Calculated properties

[r2SCAN+D4] HfNI (hafnium nitride iodide) [P2₁/m], orbitals: Hf I N: share of N p at the top of a free layer's filled states = 13 %, share of Hf s at the bottom of a free layer's empty states = 5 %, share of Hf d at the bottom of a free layer's empty states = 83 %, share of I s at the bottom of a free layer's empty states = 0.0 %, share of I p at the bottom of a free layer's empty states = 3 %, share of N s at the bottom of a free layer's empty states = 1 %